HSE06 on r2SCAN geometries predicts that a Ga atom (neighbours O at 1.78, 1.83, 1.88 and 1.90 Å; nearest metal Ga at 2.97 Å; 4.34 Å from the defect) at an O vacancy (charge +1; the missing O was bonded to 3 Ga; nearest metals Ga at 1.8 Å, Ga at 1.8 Å, Ga at 2.6 Å, Ga at 3.5 Å and Ga at 3.5 Å) in amorphous GaZnO_x (Ga/Zn = 2/1) (remark: a learned potential made the glass; this form is never the stable one in HSE06) has a s-orbital spin population in the atom's PAW sphere of 0.003 electrons, a n_p↑ − n_p↓ within the atomic PAW sphere of 0.003 electrons and a d-projected spin population within the atomic PAW sphere of 0.001 electrons.
PBEsol on r2SCAN+rVV10 geometries predicts that perovskite-phase SrTiO₃ with 1 lanthanum and 1 lithium co-substituted for strontium in every 8 formula units (lowest arrangement found, stress-free, space group Amm2, pseudocubic axes a ≤ b ≤ c) (remark: not checked against measurements) has an average Born effective charge of O along the a axis of -3.13 e, an average O Born charge Z* parallel to b of -3.04 e and an average Born effective charge of O along the c axis of -3.04 e.
harmonic transition-state theory on rev-vdW-DF2 gives formation of cyclo[CCHCH₂CHCHCHCH₂CH]* and H* from cyclo[CH₂CHCHCHCH₂CHCHCH]* on the Rh(111) facet (remark: this method missed its lab check on barriers) a log10(k_f/s⁻¹) at 200 °C of 8.6, a log10(k_f/s⁻¹) at 300 °C of 9.4, a log10(k_f/s⁻¹) at 400 °C of 10.0 and a common logarithm of the rate constant of the back reaction in s⁻¹ per site, at 300 °C and unit coverages of 8.7.
DFT-HSE06 gives Sb replacing Mo (Sb_{Mo}) in α-MoTe₂ (remark: a charge may not be stable; this method missed its lab check) a (-1/-2) defect level above the top of the valence band of 1.01 eV and a (-1/-2) defect level below the bottom of the conduction band of 0.20 eV.
optB88-vdW//rev-vdW-DF2 predicts that cyclo[CCHCHCHCHCH](ads) + O(ads) → cyclo[CCCHCHCHCH](ads) + OH(ads) on Ir(111) (remark: the same calculation in rev-vdW-DF2 missed its lab check) has an activation barrier from reactants adsorbed at infinite separation of 1.50 eV.
DFT-r2SCAN predicts that an O atom (bonded to 3 In; 3.29 Å from the defect) at interstitial H (charge -1; as a hydroxyl; nearest metals Zn at 2.3 Å, In at 2.5 Å, In at 2.6 Å, In at 2.6 Å and In at 2.8 Å) in amorphous indium gallium zinc oxide with an atomic ratio of In:Ga:Zn = 4:1:1 (remark: not checked against measurements; a learned potential made the glass; it may ionize in a larger cell; metals trap two of the electrons, and in HSE06 such forms are almost never as stable as charge +1; without the cell's charged background, about 0.2 eV higher per unit of positive charge; with the core hole its sign may differ) has an initial-state ΔBE(O 1s) vs. the O mean in the defect-free film of -0.30 eV and an initial-state chemical shift of the O 1s XPS binding energy from the same atom's defect-free value of 0.11 eV.
HSE06 on r2SCAN geometries gives an O atom (bonded to 3 In and 1 Zn; 3.43 Å from the defect) at an O vacancy (charge 0; the missing O was bonded to 1 In and 3 Zn; nearest metals In at 1.5 Å, Zn at 2.0 Å, Zn at 2.1 Å, Zn at 2.2 Å and Ga at 3.9 Å) in amorphous InGaZnO4 (remark: such values missed their lab check; a learned potential made the glass; the sign means little, as η is near 1) an electric quadrupole coupling constant C_Q of the O-17 nucleus of 2.44 MHz.
transition-state theory on HSE06-D3(BJ)//r2SCAN+rVV10 predicts that the reaction SiH3* → SiH* + H2(g) (elimination from an adsorbed fragment; the group's H leaves with one of its own H atoms) at the two atoms of one dimer (Ge-SiH3 and Ge-H) on otherwise H-covered Ge(001)-2×1 (2.56 nm² cell) (remark: not checked against measurements) has a log k (base 10, s⁻¹), 300 °C of -5.1, a log k (base 10, s⁻¹), 400 °C of -2.4 and a log k (base 10, s⁻¹), 500 °C of -0.3.